First-principles data

r2SCAN+U gives monoclinic SrCoF<sub>5</sub> in C2/c, No. 15 an occupation n_3d per Co atom of 6.6, an occupied Co 3d band center relative to the valence band maximum of -4.19 eV, an occupation n_2p per F atom of 5.7 and an occupied F 2p band center relative to the valence band maximum of -1.91 eV.
r2SCAN meta-GGA gives monoclinic Sr<sub>2</sub>BiCuO<sub>6</sub> in C2/m, No. 12 a G-modulus of 29.4 GPa, an elastic modulus of 80.7 GPa, a Poisson's ratio of 0.37, a density of 6.37 g cm⁻³, an inverse volume compressibility of 92.8 GPa and an elastic anisotropy index Aᵁ of 12.
r2SCAN+rVV10 predicts that rhombohedral AgBiTe<sub>2</sub> in R-3m, No. 166 has an interband contribution to ε<sub>2</sub> at 3 eV of 16 and an interband contribution to ε<sub>2</sub> at 5 eV of 1.5.
r2SCAN meta-GGA gives hexagonal ordered K<sub>2</sub>Mg<sub>0.5</sub>Cd<sub>0.5</sub>Sn in P-6m2, No. 187 an interband contribution to ε<sub>2</sub> at 0.5 eV of 5.6, an interband contribution to ε<sub>2</sub> at 0.75 eV of 5.7, an interband contribution to ε<sub>2</sub> at 1 eV of 13, an interband contribution to ε<sub>2</sub> at 1.25 eV of 13, an interband contribution to ε<sub>2</sub> at 1.5 eV of 10 and an interband contribution to ε<sub>2</sub> at 2 eV of 18.
r2SCAN meta-GGA predicts that Cs3BaPb2F9 in P-3m1 has an n-type DOS effective mass of 2.3 mₑ, a CB effective density of states at 300 K of 9e+19 cm^-3, an E<sub>CB2</sub> − E<sub>CB1</sub> of 0.09 eV, a hole effective mass m<sub>h</sub>* of 0.86 mₑ, a m<sub>dh</sub>* of 0.81 mₑ and a N<sub>v</sub> at 300 K of 1.8e+19 cm^-3.
r2SCAN meta-GGA gives rhombohedral Ca<sub>2</sub>Pt<sub>3</sub>Sn in R-3m, No. 166 a DOS(E<sub>F</sub>) (with SOC) of 0.49 per eV per atom.
r2SCAN shifted to the HSE06 gap gives Sr2Zn(SeO3)3 in P-1 a RI (long-wavelength limit) of 1.82, a clamped-ion dielectric permittivity ε(∞) of 3.30, a n at 589 nm of 1.85, a birefringence Δn at long wavelengths of 0.050, a Δn at 589 nm of 0.053 and an Abbe number V<sub>d</sub> of 40.
r2SCAN meta-GGA predicts that hexagonal LaZn<sub>3</sub>N<sub>3</sub> in P6<sub>3</sub>/mmc, No. 194 has a valence-band separation E<sub>v1</sub> − E<sub>v2</sub> of 0.00 eV.
r2SCAN + SOC gives Ba(OH)Cl in Pnma a spin splitting of the valence band of 0.00 meV, a valence-band linear Rashba/Dresselhaus spin-splitting coefficient of 0.00 eV Å, a spin splitting of the conduction band of 0.00 meV and a k-linear conduction-band spin-splitting coefficient of 0.00 eV Å.
r2SCAN+rVV10 gives monoclinic NaAgZn<sub>2</sub>Cl<sub>6</sub> in C2/c, No. 15 an E<sub>hull</sub> of 12 meV per atom, a cohesion energy of 2.96 eV atom⁻¹ and a density of 3.33 g cm⁻³.
r2SCAN meta-GGA gives tetragonal CaY<sub>2</sub>SnC in P4/mmm, No. 123 an average Bader volume of Ca of 13.9 Å³, an average Bader volume of Y of 17.3 Å³, an average Bader volume of Sn of 49.5 Å³ and an average Bader volume of C of 20.8 Å³.
r2SCAN meta-GGA predicts that C15 ZrMo<sub>2</sub> in Fd-3m, No. 227 has a real part ε<sub>1</sub> of the complex permittivity for 633 nm light of 0.14 and an ε<sub>2</sub> at 633 nm of 41.
r2SCAN meta-GGA predicts that Pt7InSb2 in I4/mmm has a shortest Pt–Sb distance of 2.68 Å and a shortest Pt–In distance of 2.82 Å.
HSE06 hybrid DFT predicts that tetragonal MnIn<sub>3</sub>Br<sub>5</sub> in I4/mcm, No. 140 has a computed smallest direct band-gap energy E<sub>g</sub>,dir of 2.27 eV.
r2SCAN meta-GGA gives trigonal HfMnSb<sub>2</sub> in P-3m1, No. 164 a plasma energy of 4.41 eV, a r.m.s. Fermi speed of 6.79 ×10⁵ m/s, a product of electrical resistivity ρ and carrier mean free path λ of 18.1 ×10⁻¹⁶ Ω m², a ħω_p,min of 4.32 eV, a plasma frequency along the direction where it is highest of 4.45 eV and a best-axis ρλ of 17.6 ×10⁻¹⁶ Ω m².
r2SCAN meta-GGA gives trigonal BaAg<sub>2</sub>MgV<sub>2</sub>O<sub>8</sub> in P-3, No. 147 a m<sub>h</sub>* (ab plane) of 2.1 mₑ.
r2SCAN+rVV10 predicts that orthorhombic KLiThSe<sub>3</sub> in Cmcm, No. 63 has a cell volume per atom of 28 Å³ per atom.
r2SCAN+rVV10 predicts that triclinic C<sub>13</sub>H<sub>11</sub>NO<sub>5</sub> in P-1, No. 2 has a G-modulus of 5.7 GPa, an elastic modulus of 15.2 GPa, a Poisson's ratio of 0.34, a density of 1.53 g cm⁻³, an inverse volume compressibility of 13.0 GPa and an elastic anisotropy index Aᵁ of 16.
r2SCAN meta-GGA gives tetragonal Co<sub>4</sub>Ir<sub>3</sub> in I4/mmm, No. 139 an average QTAIM charge of Co of 0.26 e and an average QTAIM charge of Ir of -0.35 e.
r2SCAN meta-GGA predicts that orthorhombic Y<sub>5</sub>In<sub>2</sub>O<sub>2</sub> in Imma, No. 74 has a R(450 nm) of 42 %, a R(550 nm) of 45 %, a R(633 nm) of 49 % and a R(650 nm) of 49 %.
r2SCAN meta-GGA predicts that YAm4N5 in I4/m has a DOS(E<sub>F</sub>) (with SOC) of 1.12 per eV per atom.
r2SCAN meta-GGA gives monoclinic AgCrTiS<sub>4</sub> in Cm, No. 8 an occupation n_4d per Ag atom of 9.8, an occupied Ag 4d band center relative to the valence band maximum of -3.43 eV, an occupation n_3d per Cr atom of 4.7, an occupied Cr 3d band center relative to the valence band maximum of -2.28 eV, an occupation n_3d per Ti atom of 2.6 and an occupied Ti 3d band center relative to the valence band maximum of -3.17 eV.
r2SCAN meta-GGA predicts that LaMg2GaGe in I4mm has a real part ε<sub>1</sub> of the complex permittivity for 633 nm light of 0.82 and an ε<sub>2</sub> at 633 nm of 20.
r2SCAN meta-GGA gives MgFe2Rh3 in P4/mmm a plasma energy of 4.59 eV, a r.m.s. Fermi speed of 9.63 ×10⁵ m/s, a product of electrical resistivity ρ and carrier mean free path λ of 23.2 ×10⁻¹⁶ Ω m², a ħω_p,min of 3.68 eV, a plasma frequency along the direction where it is highest of 4.98 eV and a best-axis ρλ of 19.4 ×10⁻¹⁶ Ω m².